With DD-RSH-CAM, we obtain for 2-manganese tetraphosphide ((010)-plane biaxial strain: -2%) (remark: doubtful: the k-points may have missed a band edge, or a crossing of bands) a calculated band gap E$_{g}$ of 1.9 eV. Experiment gives unstrained MnP4 (monoclinic 8-layer (8L), C2/c) a band gap of 0.28 eV (single crystal, thermal gap, twice the resistivity activation energy, resistivity vs temperature).